Simulation summary

| Crystal | Space group | Case | Theory | Remark | Result |
|---|---|---|---|---|---|
| hexagonal InBNP | P6̄m2, hexagonal | - | rVV10 | without LO-TO splitting | highest Γ-point phonon frequency 718 cm-1 |
| wurtzite MgSe | P63mc | - | DFT-r2SCAN | - | lowest optical phonon frequency at Γ (imaginary shown as negative) 60.41 cm-1 |
| rhombohedral Li₃BiS₃ | R3c, rhombohedral | - | LAK | - | ΔEf -1.1 eV atom⁻¹ |
| orthorhombic Mg₃SnO₄ | Cmmm, orthorhombic | - | MACE-MPA-0 (machine-learned potential) | - | lowest optical phonon frequency at Γ (imaginary shown as negative) -92.64 cm-1 |
| GaAlO3 | R3c | - | MACE-MPA-0 (machine-learned potential) | - | ΔEf -2.6 eV atom⁻¹ |
| perovskite thulium orthochromite | - | - | PBE+U | - | ΔEf -3.2 eV atom⁻¹ |
| GeBiSbSe₄ | - | two-dimensional (2D) nanosheet | DFT-HSE06 | - | valence band maximum below the vacuum level 5.9 eV |
| W2MoGe3Si3 | Cm | - | rev-vdW-DF2 | doubtful | average DOS within approximately ±0.2 eV of the Fermi level 0.159 states/eV per atom |